Simulation summary

At the DFT (PBE) level, Na2TaNbO6 in Amm2 (+1.6% uniaxial strain along [010]) shows an atomic volume of 12.8 Å^3/atom.
At the DFT (PBEsol) level, Mg5Zn2O7 in I4/mmm (+2.4% uniaxial strain along [001]) shows a theoretical E_g of 2.24 eV.
According to r2SCAN meta-GGA, HfNb5N6 in C2/m has a formation enthalpy of -1.35 eV/atom.
At the vdW-DF level, Sc5AlN6 in C2/m, No. 12 shows a theoretical lowest direct band-gap energy E_dir of 0.535 eV.
According to DFT (PBE), ordered Ge0.75Si0.25 in P3m1, No. 156 (under uniaxial strain of -0.5% in the [0001] direction) has a frequency of the lowest Γ-point optical mode (negative values denote imaginary frequencies) of 59.61 1/cm.
At the MACE-MPA-0 (machine-learned potential) level, Li2NaPb in Fm-3m, No. 225 shows a polycrystalline P-wave velocity of 3.463 km/s, a v_t (polycrystal) of 2.072 km/s and a θ_D from elastic constants of 243.3 K.
At the r2SCAN meta-GGA level, SbNbO4 in P-1 (remark: without LO-TO splitting) shows an ω_max(Γ) of 893 1/cm.
According to EAM (force field), Cu7Ni in Fm-3m, No. 225 has a polycrystalline shear modulus in the Voigt-Reuss-Hill approximation of 54.38 GPa, a VRH Young's modulus of 144.0 GPa, an elastic stiffness c11 of 174.8 GPa, an elastic stiffness c12 of 117.5 GPa, an elastic stiffness c44 of 83.40 GPa and a polycrystalline Poisson's ratio ν (Hill average) of 0.324.
At the r2SCAN meta-GGA level, rutile germanium dioxide in P42/mnm, No. 136 shows a theoretical E_g of 2.21 eV. Measurements on GeO2 (P42/mnm) find an optical gap of 5.35 eV (rutile, direct-allowed transition).
At the DFT (PBE) level, Mn2FeCo in P4mm, No. 99 ((110) in-plane biaxial strain of -1.5%) shows a theoretical E_g of 0.00 eV.
According to r2SCAN+D3(BJ)-ATM, VNCl in Cmmm (at 2 GPa) has a magnetic moment of 0.23 μ_B/atom.
At the PBE0@PBE level, Mg2ZnO3 in P-3m1, No. 164 ((0001) in-plane biaxial strain of +2%) shows a theoretical E_g of 4.69 eV.
At the DFT (PBE) level, RuCuAl2 in P4/mmm, No. 123 ((100) in-plane biaxial strain of -3%) shows an atomic volume of 13.1 Å^3/atom.
According to DFT (PBE), La2YLuO6 in Pm, No. 6 (under biaxial strain of +1.6% in the (100) plane, other dimensions fixed) has an average distance from each atom to its closest neighbor of 2.291 Å, a shortest center-to-vertex distance in the Lu coordination polyhedron of 2.215 Å and a longest Lu bond length in the first coordination shell of 2.757 Å.
According to r2SCAN meta-GGA, iridium has an elastic stiffness c44 of 277.2 GPa, a polycrystalline Poisson's ratio ν (Hill average) of 0.239, a polycrystalline P-wave velocity of 5.572 km/s, a v_t (polycrystal) of 3.264 km/s and a θ_D from elastic constants of 445.0 K. In experiments on it, the C44 is 256 GPa (fcc, 298 K), the Poisson's ratio is 0.26 (fcc, 293 K), the longitudinal speed of sound is 5380 m/s (fcc, 293 K), the transverse speed of sound is 3050 m/s (fcc) and the Debye temperature is 425 K (fcc, 0 K).
At the DFT (PBEsol) level, MnCoPd3Cu3 in P-4m2 shows an atomic volume of 12.9 Å^3/atom.
At the MEAM (force field) level, MnCo2Ni in Pmma (+1% uniaxial strain along [010]) shows an E(ε) − E(0) of 0.547 meV/atom and an applied uniaxial stress (σ > 0 for tension) of 1.576 GPa.
According to DFT-LDA, AlSb in Fm-3m (on the lattice of InSb) has an electronic density of states near the Fermi level (within about 0.2 eV) of 0.681 states/eV per atom and an average Fermi velocity of 8.317 10⁵ m/s.
At the DFT (PBEsol) level, KLaCd2O4 in P4/mmm, No. 123 (under uniaxial strain of -0.5% in the [100] direction) shows an electronic density of states near the Fermi level (within about 0.2 eV) of 0.098 states/eV per atom, an E(ε) − E(0) of 0.172 meV/atom and an applied uniaxial stress (σ > 0 for tension) of -0.582 GPa.
At the DFT (PBEsol) level, tetragonal barium titanate (at 7.5 GPa) shows a frequency of the lowest Γ-point optical mode (negative values denote imaginary frequencies) of -59.68 1/cm.
According to DFT (PBE), SnPb5Si2 in P3m1, No. 156 has an atomic volume of 36.4 Å^3/atom.
At the SCAN level, silver antimony telluride in R-3m, No. 166 shows an electronic density of states near the Fermi level (within about 0.2 eV) of 0.274 states/eV per atom and an average Fermi velocity of 7.450 10⁵ m/s.
At the DFT (PBE) level, ordered Sn0.25Si0.25Ge0.5 in I-42d, No. 122 ((001) in-plane biaxial strain of -3%) (remark: doubtful) shows a CBM effective mass of 0.25 m_0.
At the DFT-LDA level, ordered RbIn0.5Ga0.5Se2 in I-42m, No. 121 (remark: doubtful) shows a CBM effective mass of 0.21 m_0.